Simulation summary

## TiHf3S8 [P2], Sn_Hf (site 2 of 3), 1 in 6
MS0 results
remark: doubtful: it includes the strain energy of another functional's geometry
substitution energy E_sub: 4.01 eV

## Mo4WS4Se6, Sb_Se (site 1 of 6) in a sheet, 1 in 12
MACE-MPA-0 (machine-learned potential) results
substitution energy E_sub: 1.49 eV

## Ga2Pt9Ta [P4/mmm]
PBEsol results
density of states within about 0.4 eV of the Fermi energy: 0.414 states/eV per atom

## TiMg6O8 [Fm-3m], Ga_Mg, 1 in 24
PBEsol results
substitution energy E_sub: 3.75 eV

## wurtzite CdTe [P63mc], Fe substituting for Cd, 1 in 18
HSE06+SOC results
total spin magnetic moment of the cell: 3.993 μB
highest spin moment of any atom: 3.525 μB
largest orbital moment magnitude on any atom: 0.153 μB

## 9R-BaRuO3 [R-3m]
r2SCAN results
density of states within about 0.4 eV of the Fermi energy: 0.590 states/eV per atom

## SnZnAg2S4 [I-42m], Cu_Ag, 1 in 8
PET-OMat-S+D3(BJ) (machine-learned potential) results
substitution energy E_sub: -0.25 eV

## Al3MgBa2Ge4 [C222], Pb_Al (5-fold site), 1 in 9
LDA results
density of states within about 0.4 eV of the Fermi energy: 0.326 states/eV per atom

## Mg5S3Te2 [Immm]
LDA results
remark: doubtful: it includes the strain energy of another functional's geometry
E_f: -1.23 eV/atom

## MgB4 [Pnma], Pb substituting for B (4-fold site), 1 in 32
r²SCAN+SOC results
substitution energy E_sub: 6.31 eV

## LiFeW2O8 [C2/c], Ni substituting for Fe, 1 in 4
r2SCAN results
remark: not the ground state
calculated largest energy gap near the Fermi level: 0.953 eV

## Au3Pt2 [R-3m], (10-11) face, 7.3 Å film
HSE06 results
workfunction: 5.46 eV